beta-gallium(III) oxide (C2/m), substitutional Co impurity at the Ga site (Co_Ga), S = 3/2 center of charge -1 and roughly Cs symmetry, on the Ga site coordinated by 6 O at 2.00 Å on average by DD-PBE0 on HSE06 geometries → total net spin on cobalt atoms 2.75 electrons, total net spin on gallium atoms 0.01 electrons, total net spin on oxygen atoms 0.24 electrons
diamond cubic silicon (Fd-3m), interstitial Co (Co_i), charge state +1, S = 1, approximately Td symmetry by r²SCAN on HSE06 geometries → total net spin on cobalt atoms 1.64 electrons, total net spin on silicon atoms 0.36 electrons
baddeleyite-type hafnia, substitutional Co impurity at the Hf site (Co_Hf), q = +1, S = 1, approximate C1 symmetry by HSE06 (remark: a lower, rearranged state exists; the ground state is unsure) → total net spin on cobalt atoms 1.25 electrons, total net spin on hafnium atoms -0.01 electrons, total net spin on oxygen atoms 0.76 electrons
hexagonal gallium nitride, interstitial Co (Co_i), net charge +1, S = 1 spin state, roughly trigonal (C_3v) by PBEsol on HSE06 geometries → total net spin on cobalt atoms 1.68 electrons, total net spin on gallium atoms 0.05 electrons, total net spin on nitrogen atoms 0.28 electrons